r2SCAN+rVV10 gives ScGe3As5 (space group P3m1) an atomic volume of 22.7 A^3/atom.